Computed values

amorphous InGaZnO4, O atom (neighbours Ga at 1.86 Å (which has 4 O), Ga at 1.90 Å (4 O), Ga at 2.00 Å (5 O)), defect-free, quenched sample 4 by LAK ΔSCF on r2SCAN geometries (remark: not checked against measurements; a learned potential made the glass) => core-level O 1s binding-energy shift (relative to its element's mean in the defect-free film) 0.61 eV